Simulation summary

Q: What does r2SCAN give for WCo$_3$Si$_5$ (space group I-4m2) (+1.6% biaxial strain in the (001) plane, other dimensions held)?
A: The mean distance to the closest neighbouring atom is 2.349 Å, the shortest W nearest-neighbour distance is 2.363 Å and the maximum first-shell bond length around tungsten is 2.363 Å.

Task: estimate the r2SCAN result for nickel digermanide (space group Cmce) (+2.25% shear strain between [100] and [010]).
Answer: mean distance to the closest neighbouring atom 2.473 Å, shortest Ge nearest-neighbour distance 2.470 Å and maximum first-shell bond length around germanium 3.062 Å